Calculations on UAuHgTe3 (Cmcm, no. 63) with r2SCAN+rVV10 yield a normalized first moment of the occupied U 5f projected density of states about EF of -0.68 eV, a tellurium 5s occupation number per atom of 1.8, a normalized first moment of the occupied Te 5s projected density of states about EF of -11.11 eV, a tellurium 5p occupation number per atom of 4.3 and a normalized first moment of the occupied Te 5p projected density of states about EF of -2.60 eV.